Computed values

Calculations on tetragonal Hf2Ti2IrCu in P4/mmm (-2.4% (001) biaxial strain) with r2SCAN yield a lattice strain perpendicular to the (001) planes of 2.916 %.